Computed values

RPBE on rescaled r²SCAN geometries gives a single O atom inserted into amorphous Mo₃₆Si₁₈N₄₆ (mean over cells, without zero-point energy) (remark: not checked against measurements; the glass itself settled at a saddle, which makes this unsure; for H in metallic glasses such barriers are mostly above the measured ones; a learned potential made the glass) an activation energy for permeation per atom relative to triplet O₂ gas of 0.09 eV.

HSE06 ΔSCF on r²SCAN+rVV10 geometries gives a C atom (bonded to 3 H and C; one of 2 alike) of intact adsorbed ZnEt2 on am-InGaZnO₄ with a surface OH concentration of 6.9 per nm² (coverage 0.43 per nm²) (remark: not checked against measurements; one small patch, and a learned potential made the glass; the surface is metastable, as it has a lower form) a C 1s binding energy shift vs. C bonded to 3 H and C in gas-phase DEZ of -1.24 eV.

HSE06 on r²SCAN geometries predicts that an O atom (bonded to 1 In, 1 Ga and 2 Zn; to 1 In, 1 Ga and 1 Zn without the defect; 3.77 Å from the defect) at interstitial H (charge -1; as a hydroxyl; nearest metals Zn at 2.5 Å, Zn at 2.6 Å, Zn at 2.6 Å, Zn at 2.6 Å and In at 2.7 Å) in amorphous InGaZnO_x (In/Ga/Zn molar ratio 1/1/2) (remark: such values missed their lab check; a learned potential made the glass; it may ionize in a larger cell; metals trap two of the electrons, and in HSE06 such forms are almost never as stable as charge +1; includes a lasting rearrangement of the glass; the sign means little, as η is near 1) has a nuclear quadrupole coupling constant C_Q of ¹⁷O of -2.45 MHz.

PBE0-D3(BJ)/SMD//B3LYP-D4 predicts that the aqueous oxidation of the Si-H bond of Si(SiH3)3-H (a cluster model of silicon) by H2O2 (3 further explicit waters, etchant at 1 mol/L, one-step oxidation) (remark: this method missed its lab check) has a G_rel of the reactant complex (RC) at 25 °C, with the infinitely separated reactants set to zero of 31.3 kJ/mol, a free energy of activation (ΔG‡) measured from the separate reactants for rupture of the Si-H and O-O bonds to give new Si-O and H-O bonds at 25 °C of 134.0 kJ/mol and a G(product complex) − G(separated reactants) at 25 °C of -377.7 kJ/mol.

ωB97M-V/SMD//B3LYP-D4 with no outer waters predicts that [NbO(C₂H₃O₂)(OH)₂(H₂O)₂]⁰(aq) (distorted octahedral, singlet, ligand bound by 1 carboxyl O; ligand, in any protonation state: acetate) has a Nb–ligand Wiberg bond order (carboxyl O donor) of 0.50, a WBI(Nb–O_oxo) of 1.84, a lowest Nb–OH WBI of 0.85, a highest WBI among the Nb–OH bonds of 0.87, a min. Nb–O(aqua) Wiberg bond order (WBO) of 0.17 and a max. WBI(Nb–OH2) of 0.32.

optB88-vdW//rev-vdW-DF2 predicts that the bond-breaking step Al(C₂H₅)I* → AlI* + C₂H₅* on the Al/Cu-terminated (101) slab of θ-CuAl₂ (remark: this method puts whole depositions too far uphill) has an energy of reaction with all species adsorbed separately of 0.21 eV.

r²SCAN+rVV10 predicts that the reaction Hf-O + NH3 → Hf-NH2 + H-O of one molecule with one Hf-O bond in La₂Hf₂O₇ with an amorphous structure (at one 2.02 Å bond picked as typical, with the attacked Hf bonded to 6 O, and the leaving O to 2 Hf and 1 La at angles of 104° and 138° to the bond) (remark: a learned potential made the glass; other bonds change too) has a ZPE correction to the energy of the unreacted molecule next to the bond (relative to the free gas and bare glass) of 0.16 eV.

HSE06 on r²SCAN geometries gives a Zn atom (bonded to 4 O; 2.59 Å from the defect) at interstitial H (charge -1; as a hydroxyl; nearest metals Zn at 2.5 Å, Zn at 2.6 Å, Zn at 2.6 Å, In at 2.7 Å and In at 2.8 Å) in non-crystalline In-Zn oxide of metal composition In:Zn = 2:1 (remark: such values missed their lab check; a learned potential made the glass; it may ionize in a larger cell; metals trap two of the electrons, and in HSE06 such forms are almost never as stable as charge +1) a QCC C_Q for Zn-67 of 34.8 MHz.

B3LYP-D4/C-PCM predicts that the aqueous cleavage of the Si-O bond of SiF3-OSi(OH)3 (a cluster model of SiO2) by HF2⁻ (6 further explicit waters, etchant at 1 mol/L, associative path) (remark: this method missed its lab check) has a Gibbs energy change at 25 °C on going from the structure at the foot of the ωB97M-V barrier to the one at its top of 28.5 kJ/mol.

RPBE on rescaled r²SCAN geometries gives the point defect Clᵢ in hafnium carbide in No. 225 (most stable site, Cl taken from Cl2 gas) (remark: not checked against measurements) a solution energy E_sol excluding zero-point energy of 4.63 eV and an energy of dissolution (r2SCAN ZPVE included) of 4.67 eV.

HSE06 predicts that the C_As–Ga_As pair in gallium arsenide (charge 0, spin 1/2, about Cs symmetry, nucleus: Ga with 4 As at 2.45 to 2.46 Å, 6.17 Å from the atom with the most spin, mean of 2 alike) (remark: probably depends on the cell's size; the isotropic part lacks core polarization) has a ⁶⁹Ga A-tensor eigenvalue of least magnitude of 7.61 MHz, an intermediate-magnitude principal value of the ⁶⁹Ga hyperfine tensor of 8.36 MHz and a largest-magnitude principal value of the ⁶⁹Ga hyperfine tensor of 26.5 MHz.

LC-ωPBE-D3(BJ)/SMD//B3LYP-D4 gives HF₂⁻-induced Si–O bond scission in Si(CH₃)(OH)₂–OSiH₃ (low-k OSG cluster model) in aqueous solution (4 further explicit waters, etchant at 1 mol/L, associative path) (remark: this method missed its lab check; the change with temperature is unreliable) a log10(k_Eyring/s⁻¹) per bond at 80 °C with 1 mol/L etchant of 2.3.

PBEsol predicts that the band of the bend of CH bonded to two C (mixed with the skeletal bend at C bonded to two C and Si; the 7th highest in wavenumber of 8 such; one mode per cell) at the reacting site after the step O-H* + SiPh(OMe)3 → O-SiPh(OMe)2* + MeOH on α-cristobalite SiO2(101) with 4.9 single silanols per nm² (1.6 nm² cell) (remark: not checked against measurements; another conformer than in r2SCAN+rVV10; the product may have lower forms; rough, from few k-points) has an IR intensity per cell summed over both in-plane directions of 28 km/mol.

r²SCAN+rVV10 gives (001)-oriented polar orthorhombic Hf₀.₅Zr₀.₅O₂ (space group Pca2_1) between short-circuited (110)-oriented tungsten electrodes (8 cation planes thick, ordered alloy, bcc W strained to fit the film, single domain, polarization counted from cubic fluorite, with Sn in place of all the outermost cations at its top interface, polarized away from the top interface, at the interface that the polarization points toward) (remark: not checked against measurements; an interface reacted) an interlayer spacing between the last cation layer of the film and the first electrode layer of 2.58 Å, a buckling of the interfacial electrode plane of 0.34 Å, a Bader charge summed over the near half of the electrode, per interface area of 0.07 e/nm², an average atoms-in-molecules (AIM) charge q(O) of the film's outermost oxygen of -1.26 e and a greatest out-of-plane protrusion of the film's O atoms past its interfacial cation layer of 0.94 Å.

HSE06//r²SCAN+rVV10 gives the removal of one surface atom as H2O(g) on H-adsorbed wurtzite ZnO(10-10) (6.0 atoms/nm², initially bare) (1.34 nm² cell) (remark: not checked against measurements; an upper bound) a minimum removal energy over the sites sampled, any ligands coming from the surface of 1.46 eV.

harmonic transition-state theory on RPBE//rev-vdW-DF2 gives the reaction chd* → cyclo[CH2CHCHCHCHCH]* + H* on Mo(110) precovered with 1.1 PhMe per nm² (1.75 nm² cell, chd: 1,3-cyclohexadiene) (remark: any barrier to entering the layer is left out; may be too fast, as any rise to the separated fragments isn't counted) a decadic logarithm of the reactive sticking coefficient at 300 °C in the absence of blocking by the layer of 0.0.

r²SCAN-D4/SMD//B3LYP-D4 gives Si-O scission of Si(C(CH₃)₃)(OH)₂-OSiH₃ by HF + H₃O⁺, aqueous phase, low-k or silane-monolayer cluster model (3 further explicit waters, etchant at 1 mol/L, its parts already together, associative path) (remark: this method missed its lab check; in ωB97M-V/SMD it lies below a neighboring minimum, so is no barrier from that side) a free energy of the H-transfer transition state TS3 relative to the isolated reactants at 25 °C of 55.8 kJ/mol and a relative Gibbs energy of TS4 (Si-O bond breaking, 25 °C, separated reactants set to zero) of 55.2 kJ/mol.

ωB97M-V//ωB97X-D3(BJ) gives the gas-phase dissociative ionization e⁻ + MnCp(CO)2(NH3) → MnCp(CO)(NH3) + CO⁺ + 2 e⁻ (remark: not checked against measurements; the double hybrid and the other functionals disagree; a ground state's spin is unsure) a thermodynamic threshold energy at 0 K of 15.60 eV.

r2SCAN predicts that a Zn atom (bonded to 3 O; to 4 O without the defect; 3.04 Å from the defect) at interstitial H (charge -1; as a hydroxyl; nearest metals Zn at 2.4 Å, Zn at 2.9 Å, In at 2.9 Å, Zn at 2.9 Å and In at 3.0 Å) in non-crystalline In-Zn oxide of metal composition In:Zn = 1:3 (remark: not checked against measurements; a learned potential made the glass; it may ionize in a larger cell; metals trap two of the electrons, and in HSE06 such forms are almost never as stable as charge +1; includes a lasting rearrangement of the glass; without the cell's charged background, about 0.2 eV higher per unit of positive charge; with the core hole its sign may differ) has a Zn 1s binding energy shift without final-state effects, relative to the Zn average in the defect-free film of 0.47 eV and an initial-state zinc 1s core-electron binding energy minus that of the same atom without the defect of 0.82 eV.

r²SCAN+rVV10 predicts that the etch step CF3I(g) → CF3 (on 1 O) + I (on 2 Ga), with the surface's Ga-O formed, and Ga-O and Ga-O parted (CF3I breaking its C-I bond) on adsorbate-free β-Ga₂O₃(010) (1.37 nm² cell) (remark: the surface is metastable, as it has a lower form) has a calculated band gap of the thin slab before the reaction step, including surface states of 1.87 eV, a calculated band gap of the thin slab at the transition state, including surface states of 0.14 eV and a calculated thin-slab band gap including surface states with the products adsorbed of 1.90 eV.

r2SCAN gives Ba on Ti's site in cubic SrTiO3 in Pm-3m a Ba–O nearest-neighbour bond length for charge 0 of 2.32 Å, an off-centre displacement of the Ba atom at charge 0 of 0.74 Å, a Ba–O nearest-neighbour bond length for charge -2 of 2.30 Å and an off-centre displacement of the Ba atom at charge -2 of 0.54 Å.

r2SCAN predicts that the point defect Hg_Ti in rutile titanium dioxide in No. 136 (charge -2) (remark: such values missed their lab check, which had only other elements) has an average change in titanium 2p binding energy from its perfect-crystal value for 2 atoms 3.0 Å from the defect center (initial-state approximation) of -0.33 eV and an average change in titanium 2p binding energy from its perfect-crystal value for 4 atoms 3.6 Å from the defect center (initial-state approximation) of -0.24 eV.

DD-PBE0 on HSE06 geometries gives a substitutional technetium impurity at the hafnium site in monoclinic hafnium(IV) oxide in P2_1/c, monoclinic (charge state +1, total spin 1, approximate point group C1) an integrated spin density summed over all Hf sites of 0.02 electrons, an integrated spin density summed over all O sites of 0.38 electrons and an integrated spin density summed over all Tc sites of 1.60 electrons.

rev-vdW-DF2 predicts that Pd in place of one Si atom 0.6 Å below the Si-terminated hexagonal MoSi2(10-11) surface has a height h of Pd above the top atoms of the bare surface of -0.27 Å, a Pd displacement from the ideal lattice site of 0.32 Å, a nearest-neighbor Pd–Si distance of 2.42 Å, a nearest-neighbor Pd–Mo distance of 2.81 Å, a Bader effective charge of Pd of -0.47 e and a maximum relaxation distance of any host atom of 0.16 Å.

r2SCAN predicts that the Al_Ga–In_Ga pair in gallium nitride (charge 0) (remark: such values missed their lab check, which had only other elements) has an average change in gallium 2p binding energy from its perfect-crystal value for 2 atoms 3.5 Å from the defect center (initial-state approximation) of 0.03 eV, an average change in gallium 2p binding energy from its perfect-crystal value for 4 atoms 4.2 Å from the defect center (initial-state approximation) of 0.03 eV and an initial-state Ga 2p core-level binding energy shift relative to the pristine crystal for an atom 4.8 Å from the defect center of 0.00 eV.

optB86b-vdW gives a parallel bilayer of MoS2 sliding from AbA BcB to AbA CaC stacking (under a vertical pressure of 0.5 GPa, sites lettered from the bottom, anions in capitals) (remark: not checked against measurements; this method probably binds layers somewhat too strongly) a sliding barrier ΔE of 18.50 meV per unit cell and an interlayer sliding barrier per unit area of 2.138 meV Å⁻².

HSE06 on r²SCAN geometries (VASP) predicts that H interstitial at the (111) intrinsic stacking fault in carbon in No. 227 (charge +1, relative to its lowest site in the bulk) (remark: not checked against measurements; a relaxation didn't converge) has an E_site at d = 1.0 Å from the fault center (next to 2 C) of -0.187 eV.

LAK ΔSCF on r²SCAN geometries gives a Zr atom (bonded to 3 N at 2.21 to 2.26 Å and 1 O at 2.35 Å; 0.2 Å from the defect's centre; in the electrode's outer plane that the polarization points towards) at a Ti vacancy (in the electrode's outer plane that the polarization points towards) in a stack of orthorhombic-phase Hf₀.₅Zr₀.₅O₂ with TiN(111) top and bottom electrodes (remark: atoms' shifts narrowly missed their lab check; one small model of the interface; atoms move off their sites; the stack's own moments are left out; without the defect, a final state screened by an electron from the metal, up to 1 eV under the poorly screened one) a Zr 3d binding energy shift with respect to the same atom without the defect of -1.52 eV.

r²SCAN+rVV10 gives a free-standing (011) film of 8 cation layers cut from polar orthorhombic (Pca21) Hf0.5Zr0.5O2 (polar axis c, Hf and Zr in alternate planes, at -3% biaxial strain, bare) (remark: not checked against measurements; includes the effect of the field from its faces' net charge; it may have no barrier to the lower form; only metastable) a half the slab's total excess 2D stress along the 5.09 Å lattice vector (tensile positive) of 0.62 N/m, a surface excess stress per side of the slab, at right angles to the 5.09 Å cell axis (negative if compressive) of 5.14 N/m and a magnitude of the excess stress σ_xy per face (x along the 5.09 Å cell edge) of 0.79 N/m.

RPBE predicts that gallium antimonide in No. 216 has a length of lattice vector a of 6.283 Å. Measurements on it find a = 6.1 Å (zincblende, 298 K).

r²SCAN+rVV10//rev-vdW-DF2 predicts that Ni(CH3CH(CH3)NC(CH3)NC(CH3)CH3)(iPr-amd) adsorbed on Al-terminated Ni2Al3(10-11) (iPr-amd: N,N'-diisopropylacetamidinate) (remark: the same calculation in rev-vdW-DF2 missed its lab check; some starts fell apart, so it may be short-lived) has a reaction energy to form it from solid nickel and gaseous CH₄, NH₃ and H₂ of 11.96 eV.

DD-PBE0 on HSE06 geometries predicts that Ti on Zr's site next to interstitial O in monoclinic ZrO2 in P21/c (charge +1, spin 1/2, about C1 symmetry, nucleus: O with 1 O at 1.35 Å and 3 Zr at 2.20 to 2.78 Å, part of the defect and with the most spin) has a ¹⁷O hyperfine coupling (A_xx + A_yy + A_zz)/3 of -41.0 MHz, an A_dip(¹⁷O) (A∥ = A_iso + 2A_dip) of -98.9 MHz and a net unpaired spin inside the atomic Voronoi polyhedron of 0.535 electrons.